Computed values

r²SCAN+U+rVV10 run on KCaCrCl₆ (P-31c) finished: in-plane (ab) hole effective mass = 9.6 m_0, hole eff. mass (c direction) = 6.6 m_0
r²SCAN run on ScMoO₄Br (C2/m) finished: b-axis hole mass mh,b = 2.1 m_0, hole effective mass along a = 6.0 m_0
r²SCAN run on Rb₃BaZn₂F₉ (P-3m1) finished: in-plane (ab) hole effective mass = 2.0 m_0, hole eff. mass (c direction) = 1.7 m_0
r²SCAN+U+rVV10 run on Ni3O(OH)4 (P-3m1) finished: in-plane (ab) hole effective mass = 2.0 m_0
r²SCAN+rVV10 run on Na₂DyBiSe₄ (P2/m) finished: m* of holes at 9° from the a-axis = 0.25 m_0, hole effective mass perpendicular to that direction = 1.2 m_0
r²SCAN run on Li₂PuMo₂O₁₀ (P-1) finished: mh* (13° from b*) = 18 m_0, hole effective mass at 7 degrees from the crystallographic c direction = 40 m_0
r²SCAN run on LiSH (Pmc2₁) finished: hole effective mass along a = 0.57 m_0, hole eff. mass (c direction) = 2.1 m_0, b-axis hole mass mh,b = 2.1 m_0
r²SCAN run on Na₅PuO₆ (C2/m) finished: hole effective mass at 29 degrees from the crystallographic c direction = 2.3 m_0, hole effective mass at 29° from the normal to the bc plane = 7.8 m_0, b-axis hole mass mh,b = 9.0 m_0
r²SCAN+rVV10 run on KTl2UBr8 (P2/m) finished: hole effective mass at 2 degrees from the crystallographic c direction = 1.2 m_0, b-axis hole mass mh,b = 3.6 m_0, hole effective mass at 2° from the normal to the bc plane = 4.5 m_0
r²SCAN+U+rVV10 run on RbMnInCl₄ (P2₁/m) finished: m* of holes at 9° from the a-axis = 1.0 m_0, effective hole mass along a direction tilted 9° from the normal to the a–b plane = 5.1 m_0, b-axis hole mass mh,b = 6.1 m_0
r²SCAN run on InBF₄ (Pmn2₁) finished: hole eff. mass (c direction) = 1.4 m_0, hole effective mass along a = 2.3 m_0, b-axis hole mass mh,b = 30 m_0
r²SCAN run on K₂Cm₂Ti₃O₁₀ (I4/mmm) finished: in-plane (ab) hole effective mass = 3.4 m_0
r²SCAN+U run on Ca2TaWO6 (P21/m) finished: b-axis hole mass mh,b = 1.6 m_0, hole effective mass along a = 3.9 m_0, hole eff. mass (c direction) = 17 m_0
r²SCAN+rVV10 run on Cs2EuI2Cl2 (I4/mmm) finished: in-plane (ab) hole effective mass = 9.7 m_0
r²SCAN+rVV10 run on Bi₄As₂Se₃ (P-3m1) finished: in-plane (ab) hole effective mass = 0.24 m_0, hole eff. mass (c direction) = 0.81 m_0
r²SCAN+rVV10 run on TlCeS₂ (R-3m) finished: in-plane (ab) hole effective mass = 22 m_0
r²SCAN run on Ho2Te4O11 (C2/c) finished: hole effective mass at 5 degrees from the crystallographic c direction = 1.1 m_0, b-axis hole mass mh,b = 5.4 m_0, hole effective mass at 5° from the normal to the bc plane = 6.4 m_0
r²SCAN+U run on K2TlNiF6 (R-3) finished: in-plane (ab) hole effective mass = 1.8 m_0
r²SCAN+rVV10 run on SrCaI4 (P2/m) finished: hole effective mass along a = 0.45 m_0, hole eff. mass (c direction) = 1.9 m_0, b-axis hole mass mh,b = 1.9 m_0
r²SCAN run on o-P₂O₅ finished: hole eff. mass (c direction) = 5.5 m_0, b-axis hole mass mh,b = 11 m_0, hole effective mass along a = 26 m_0
r²SCAN+rVV10 run on C₂₆H₂₉NO₆ (P1) finished: hole mass mh at 2° off the b-axis = 37 m_0
r²SCAN run on BiSnSbO6 (P312) finished: in-plane (ab) hole effective mass = 0.79 m_0, hole eff. mass (c direction) = 0.56 m_0
r²SCAN+rVV10 run on RbKSiTe₂S (C2/m) finished: b-axis hole mass mh,b = 1.0 m_0, effective hole mass along a direction tilted 16° from the normal to the a–b plane = 1.6 m_0, m* of holes at 16° from the a-axis = 2.6 m_0
r²SCAN+rVV10 run on Na₂Pb₃Cl₈ (C2/m) finished: m* of holes at 18° from the a-axis = 2.5 m_0, b-axis hole mass mh,b = 8.1 m_0, effective hole mass along a direction tilted 18° from the normal to the a–b plane = 13 m_0
r²SCAN+rVV10 run on K2NpS4 (I4/mmm) finished: in-plane (ab) hole effective mass = 1.0 m_0, hole eff. mass (c direction) = 0.84 m_0
r²SCAN+rVV10 run on C₁₄H₁₄Cu₂I₂N₄ (C2/c) finished: b-axis hole mass mh,b = 39 m_0
r²SCAN+rVV10 run on La₄N₂Se₃ (C2/c) finished: b-axis hole mass mh,b = 1.1 m_0, hole effective mass along a = 1.9 m_0, hole eff. mass (c direction) = 3.1 m_0
r²SCAN+rVV10 run on Cs₂RbCd₂Br₇ (I4/mmm) finished: in-plane (ab) hole effective mass = 2.3 m_0, hole eff. mass (c direction) = 48 m_0
r²SCAN+rVV10 run on C4H12N10O8 (P-1) finished: hole mass mh at 15° off the b-axis = 2.1 m_0, m* of holes at 6° from the a-axis = 7.2 m_0, effective hole mass along a direction tilted 6° from the normal to the a–b plane = 17 m_0
r²SCAN+rVV10 run on PuH₂Cl₆ (C2/c) finished: effective mass of holes in a direction inclined at 4° to [10−1] = 6.4 m_0, b-axis hole mass mh,b = 32 m_0, effective hole mass along a direction tilted 30° from the normal to the a–b plane = 33 m_0
r²SCAN+rVV10 run on Cs₄NpPu₃Se₈ (R-3m) finished: in-plane (ab) hole effective mass = 4.6 m_0
r²SCAN+U run on GaCrSbO₆ (P4₂nm) finished: in-plane (ab) hole effective mass = 6.7 m_0, hole eff. mass (c direction) = 10 m_0